Simulation summary

Calculations on the etch step H(g) → H (on the site's own Ge), with the surface's Ge-Ge parted (the first reaction of H• near the Ge-Ge chain bond of (*Ge)(*GeH)2GeH) on H-covered Ge(110) with one adatom bound to each topmost Ge (supercell cross-section 1.36 nm²) with r2SCAN+rVV10 yield a newly formed Ge–H bond distance in the product state of 1.54 angstrom.